Si on Sn's site in free-standing monolayer SnS (puckered)
functional: HSE06 hybrid DFT
remark: the defect holds the carrier little better than the perfect sheet does; the same atoms are lower as another defect; an unsure charge correction; such values missed their lab check
transition level above valence band (0/-2): 2.29 eV
transition level below conduction band (0/-2): -0.06 eV
transition level relative to the vacuum level (0/-2): -2.92 eV

rock salt PbSe, H atom occupying a Se lattice site (HSe)
functional: DD-RSH-CAM + a hydrogenic model with r2SCAN's band mass
remark: spin-orbit coupling matters here, and is left out; this method missed its lab check
transition level above valence band (+1/0): 0.54 eV
transition level below conduction band (+1/0): 0.00 eV

Al7InN8 (Cm, #8), Pt interstitial (Pt_i), ordered phase of the alloy
functional: r2SCAN with HSE06 band edges
remark: a lower state may be missing; spin-orbit coupling matters here, and is left out; less sure for a partly filled d or f shell; an unsure finite-size correction; the host's gap may be too narrow
transition level above valence band (+4/+2): 0.58 eV
transition level below conduction band (+4/+2): 3.95 eV
transition level above valence band (+2/+1): 1.03 eV
transition level below conduction band (+2/+1): 3.50 eV

zircon-type O4SiZr, O vacancy (VO), spin magnetic moments of 1 and 0 μB in charge states -1 and -2, respectively, metastable in charge state -1
functional: r2SCAN meta-GGA
remark: the spin is unsure; a lower electronic state was found; this method missed its lab check
transition level above valence band (-1/-2): 5.14 eV
transition level below conduction band (-1/-2): 0.10 eV

orthorhombic S3Sb2, W interstitial (W_i)
functional: DD-RSH-CAM
remark: a lower state may be missing; spin-orbit coupling matters here, and is left out; less sure for a partly filled d or f shell; an unsure finite-size correction; this method missed its lab check
transition level above valence band (+6/+5): 0.56 eV
transition level below conduction band (+6/+5): 1.25 eV

diamond cubic Si, Te-Te pair (TeSi–TeSi), M_tot = 1 μ_B at q = +1, M_tot = 0 μ_B at q = 0
functional: r2SCAN meta-GGA
remark: depends on the cell's size; this method missed its lab check
transition level above valence band (+1/0): 0.71 eV
transition level below conduction band (+1/0): 0.06 eV

Ge4S3Se (P-1, #2), Rh atom occupying a Ge lattice site (RhGe), ordered alloy, Wyckoff position 2i with 2 S and 1 Se neighbors at an average distance of 2.48 Å
functional: r2SCAN+rVV10 with HSE06 band edges
remark: less sure for a partly filled d or f shell; a charge may not be stable
transition level above valence band (-2/-3): 1.22 eV
transition level below conduction band (-2/-3): 0.40 eV

Bi3SbTe6 (R-3m, #166), W interstitial (W_i), ordered phase of the alloy
functional: G₀W₀@r2SCAN + r2SCAN+rVV10 relaxation energies
remark: a lower state may be missing; spin-orbit coupling matters here, and is left out; less sure for a partly filled d or f shell; a charge may not be stable; not converged with the cell's size; not checked against measurements
transition level above valence band (+1/0): 0.56 eV

Al3N4Y (Cm, #8), Pt atom occupying an Al lattice site (PtAl), ordered alloy, Wyckoff position 2a, coordinated by 4 N at an average distance of 1.95 Å
functional: HSE06 hybrid DFT
remark: spin-orbit coupling matters here, and is left out; less sure for a partly filled d or f shell; the host's gap may be too narrow
transition level above valence band (+3/+2): 0.49 eV
transition level below conduction band (+3/+2): 3.24 eV
transition level above valence band (0/-1): 1.82 eV
transition level below conduction band (0/-1): 1.91 eV

AlInP2 (P-4m2, #115), Pt atom occupying an Al lattice site (PtAl)
functional: HSE06 hybrid DFT
remark: spin-orbit coupling matters here, and is left out; less sure for a partly filled d or f shell
transition level above valence band (+1/0): 0.41 eV
transition level below conduction band (+1/0): 1.86 eV
transition level above valence band (0/-1): 0.89 eV
transition level below conduction band (0/-1): 1.38 eV
transition level above valence band (-1/-2): 1.81 eV
transition level below conduction band (-1/-2): 0.46 eV

MgZn3Se4 (P-43m), Li on Zn's site, an ordered alloy
functional: r2SCAN with HSE06 band edges + a polaron self-interaction correction
remark: may be too deep; the host's gap may be too narrow; this method missed its lab check
transition level above valence band (0/-1): 0.40 eV
transition level below conduction band (0/-1): 2.24 eV

3C-CSi, native Si interstitial (Si_i), M_tot = 1 μ_B at q = +1, M_tot = 0 μ_B at q = 0
functional: DD-r2SCAN
remark: one charge is never the lowest (negative U)
transition level above valence band (+1/0): 1.71 eV
transition level below conduction band (+1/0): 0.89 eV

wurtzite AlN (P63mc), Ca on Al's site next to Mg on Al's site, in its lowest form at each charge
functional: HSE06 hybrid DFT
remark: the spin is unsure; its two charges lie on unlike sites or axes; not checked against measurements
transition level above valence band (+1/0): 0.36 eV
pressure coefficient of the transition level's height above the valence band (+1/0): -1 meV/GPa
pressure coefficient of the transition level's depth below the conduction band (+1/0): 44 meV/GPa

Al atom adsorbed on the surface of a freestanding 1T-SnS2 monolayer
functional: r2SCAN+rVV10
remark: a shallow level, mostly set by the cell's size; depends on the cell's size; the adatom has sunk in, nearly as a split interstitial; the same atoms are lower as another defect; such values missed their lab check
transition level above valence band (+1/0): 1.53 eV
transition level below conduction band (+1/0): 0.42 eV
transition level relative to the vacuum level (+1/0): -5.58 eV

YAG (Al5O12Y3) (Ia-3d, #230), Ag atom occupying an Al lattice site (AgAl), at the 16a Wyckoff position with 6 O nearest neighbours, average distance 1.92 Å
functional: r2SCAN with HSE06 band edges
remark: less sure for a partly filled d or f shell; the host's gap may be too narrow
transition level above valence band (-1/-2): 3.79 eV
transition level below conduction band (-1/-2): 2.46 eV

CaF2 (Fm-3m, #225), Na atom occupying a Ca lattice site (NaCa), M_tot = 2 μ_B at q = +1, M_tot = 1 μ_B at q = 0
functional: r2SCAN meta-GGA
remark: one charge would lose its carrier to a band; this method missed its lab check
transition level above valence band (+1/0): -0.25 eV
transition level below conduction band (+1/0): 8.28 eV